Computed values

KAsO₃ (No. 2) was studied in r2SCAN meta-GGA, where its per-atom electron population of the occupied O(2p) states equals 5.0 and its centroid of the occupied O 2p PDOS (E_VBM = 0) equals -1.81 eV.

Mo3AlB4 (Pmmm) was studied in r2SCAN meta-GGA, where its per-atom electron population of the occupied Mo(4d) states equals 5.3, its occupied Mo 4d band centre relative to E_F equals -3.76 eV, its per-atom electron population of the occupied Al(3p) states equals 1.9, its occupied Al 3p band centre relative to E_F equals -4.42 eV, its per-atom electron population of the occupied B(2p) states equals 2.4 and its occupied B 2p band centre relative to E_F equals -6.18 eV.

Within r2SCAN+rVV10, PbCdIn2I6 (R3) is found to have a per-atom electron population of the occupied Pb(6s) states of 2.0, a centroid of the occupied Pb 6s PDOS (E_VBM = 0) of -7.30 eV, a per-atom electron population of the occupied Pb(6p) states of 1.6, a per-atom electron population of the occupied Cd(4d) states of 10, a centroid of the occupied Cd 4d PDOS (E_VBM = 0) of -8.39 eV and a per-atom electron population of the occupied In(5s) states of 2.0.

LaZnGa (No. 194) was studied in r2SCAN meta-GGA, where its per-atom electron population of the occupied Ga(4s) states equals 1.3, its occupied Ga 4s band centre relative to E_F equals -6.14 eV, its per-atom electron population of the occupied Ga(4p) states equals 2.8 and its occupied Ga 4p band centre relative to E_F equals -1.60 eV.